Simulation summary

| compound | system | method | result |
|---|---|---|---|
| second transition state in the aqueous cleavage of the Si-Si bond of SiH2(OH)-Si(OH)3 (a cluster model of silicon) by OH⁻ | 3 further explicit waters, etchant at 1 mol/L, associative path; at this point: Si-Si breaks | B3LYP-D4/C-PCM | Si-Si bond distance (bond to the leaving group) 2.991 Å; imaginary frequency (absolute value) 90 cm-1 |
| first transition state in the aqueous oxidation of the Si-Si bond of SiH2-SiH2 in the ring SiH2(SiH2)3 (a cluster model of amorphous silicon) by HO2⁻ | 3 further explicit waters, etchant at 1 mol/L, multistep oxidation; at this point: Si-O forms | B3LYP-D4/C-PCM | Si-Si bond distance (bond to the leaving group) 2.363 Å; imaginary frequency (absolute value) 76 cm-1 |
| first intermediate in the aqueous cleavage of the Si-Si bond of SiH2F-SiH3 (a cluster model of silicon) by F⁻ | 3 further explicit waters, etchant at 1 mol/L, associative path; at this point: adduct | B3LYP-D4/C-PCM | Si-Si bond distance (bond to the leaving group) 2.357 Å |
| the second transition state in the aqueous cleavage of the Si-Si bond of Si(GeH3)2(OH)-SiH3 (a cluster model of SiGe) by HF2⁻ | 3 further explicit waters, etchant at 1 mol/L, associative path; at this point: Si-Si breaks | B3LYP-D4/C-PCM | Si-Si bond distance (bond to the leaving group) 3.363 Å; imaginary frequency (absolute value) 127 cm-1 |
| intermediate in the aqueous oxidation of the Si-Si bond of Si(SiH3)F2-SiH3 (a cluster model of silicon) by HOCl | 3 further explicit waters, etchant at 1 mol/L, multistep oxidation; at this point: adduct | B3LYP-D4/C-PCM | Si-Si bond distance (bond to the leaving group) 2.370 Å; new Si–O bond length 1.865 Å; entering group–reaction centre–leaving group bond angle 85 ° |
| third transition state in the aqueous oxidation of the Si-Si bond of Si(OH)3-SiH3 (a cluster model of silicon) by H2O2 | 3 further explicit waters, etchant at 1 mol/L, multistep oxidation; at this point: Si-O forms, Si-Si breaks, O-O breaks and 2 H transfers | B3LYP-D4/C-PCM | Si-Si bond distance (bond to the leaving group) 2.458 Å; imaginary frequency (absolute value) 457 cm-1 |
| second transition state in the aqueous oxidation of the Si-Si bond of SiH(SiH3)(OH)-SiH3 (a cluster model of silicon) by peracetic acid | 3 further explicit waters, etchant at 1 mol/L, multistep oxidation; at this point: Si-O forms, Si-Si breaks and O-O breaks | B3LYP-D4/C-PCM | Si-Si bond distance (bond to the leaving group) 2.421 Å; imaginary frequency (absolute value) 404 cm-1 |
| first transition state in the aqueous cleavage of the Si-Si bond of SiH(OH)-SiH2 in the ring SiH(OH)(SiH2)3 (a cluster model of amorphous silicon) by HF2⁻ | 3 further explicit waters, etchant at 1 mol/L, associative path; at this point: Si-F forms | B3LYP-D4/C-PCM | Si-Si bond distance (bond to the leaving group) 2.360 Å; imaginary frequency (absolute value) 36 cm-1; silicon–fluorine separation along the forming bond 2.019 Å; bond angle between the attacking and departing groups 81 ° |